First-principles data

otherwise H-covered Al0.5Ga0.5N(0001), reaction CH3* + H* → CH4(g) (recombinative desorption) at two neighbouring top atoms (Ga-CH3 and Ga-H), H on three top atoms in four, 1.02 nm² cell / HSE06-D3(BJ)//r2SCAN+rVV10 (remark: its k-points omit Γ, so the gap may be too wide; one random arrangement of the alloy) / slab LUMO energy relative to vacuum after the reaction step (any gaseous product removed): -3.90 eV
α-cristobalite SiO2(101) with a single-silanol density of 4.9 nm⁻², reaction O-Si(OEt)3* + N2H4 → O-Si(OEt)2(NHNH2)* + EtOH (co-reactant's ligand exchange; following O-H* + Si(OEt)4 → O-Si(OEt)3* + EtOH; the grafted Si is bonded to one O of the surface), 1.63 nm² cell / HSE06-D3(BJ)//r2SCAN+rVV10 / slab LUMO energy relative to vacuum after the reaction step (any gaseous product removed): -0.74 eV